At the r2SCAN level, Ruddlesden-Popper barium orthostannate (+2% strain applied along the [110] axis) shows a static dielectric constant of 18.3.